Simulation summary

[r²SCAN+rVV10] AlN with dual cation substitution by Zn (25%) and Hf (25%) in the layered-hexagonal (h-BN-type) phase, layers held planar, fully relaxed, single Al₂₄Zn₁₂Hf₁₂N₄₈ SQS: effective coordination number of N = 4.3, mean bond length of N = 2.016 Å
[r²SCAN+rVV10] wurtzite GaN with Mg on 16.7% of the cation sites and Ti on 16.7% of the cation sites, (0001) film at -2% biaxial strain, one quasi-random Ga32Mg8Ti8N48 cell: effective coordination number of N = 3.9, mean bond length of N = 1.941 Å
[r²SCAN+rVV10] wz-AlN:B,Lu with 16.7% B and 16.7% Lu as percentages of all cation sites, fully relaxed, single Al₃₂B₈Lu₈N₄₈ SQS: effective coordination number of N = 2.8, mean bond length of N = 1.773 Å
[r²SCAN+rVV10] (Mg, O)-codoped zb-GaN (Mg on 8.33% of cation sites, O on 8.33% of anion sites), fully relaxed, single Ga₄₄Mg₄N₄₄O₄ SQS: effective coordination number of N = 4.0, mean bond length of N = 1.943 Å